| Compound | Symmetry | Case | Theory | Result |
|---|---|---|---|---|
| BaB2PbO6 | R-3 | +1% biaxial strain in the (10-10) plane | DFT (r2SCAN) | elastic strain energy 1.198 meV atom⁻¹; mean biaxial stress (tension positive) 1.396 GPa |
| Hf₂S₃Se | Pm | -1.5% biaxial strain in the (100) plane | r2SCAN+D3(BJ)-ATM | elastic strain energy 5.659 meV atom⁻¹; mean biaxial stress (tension positive) -2.651 GPa |
| chalcopyrite copper aluminum ditelluride | - | -2.4% biaxial strain in the (001) plane | DFT (r2SCAN) | elastic strain energy 7.647 meV atom⁻¹; mean biaxial stress (tension positive) -1.906 GPa |
| CdI2-type vanadium diiodide | - | -3% uniaxial strain along [1-100] | MACE-MPA-0+D3(BJ) (machine-learned potential) | elastic strain energy 5.566 meV atom⁻¹; uniaxial tensile stress (negative in compression) -1.824 GPa |
| Mo₂RuIr₅Al₄ | I4/mmm | -1.6% uniaxial strain along [100] | PET-MAD-S 1.6 (machine-learned potential) | elastic strain energy 3.361 meV atom⁻¹; uniaxial tensile stress (negative in compression) -4.869 GPa |
| RhTeS₂ | C2/m | +2.4% biaxial strain in the (001) plane | PET-OMat-S (machine-learned potential) | elastic strain energy 9.065 meV atom⁻¹; mean biaxial stress (tension positive) 2.721 GPa |
| ZrTiAg | I4mm | +1% uniaxial strain along [100] | EAM (force field) | elastic strain energy 0.309 meV atom⁻¹; uniaxial tensile stress (negative in compression) 0.478 GPa |
| alpha-copper gallium oxide | - | -0.8% uniaxial strain along [0001] | DFT (r2SCAN) | elastic strain energy 0.991 meV atom⁻¹; uniaxial tensile stress (negative in compression) -3.644 GPa |